First-principles data

- monoclinic hafnia, Sr–H defect pair (Sr_{Hf}–H_{i}), spin-polarized, total moment 1 μB at charge state +2 and 0 μB at charge state +1, not the lowest-energy structure but a metastable one at charge state +1: hybrid DFT (HSE06) (remark: such barriers missed their lab check, and real ones can be far lower) classical capture barrier from the configuration-coordinate curves (electron capture at charge +2) 2.48 eV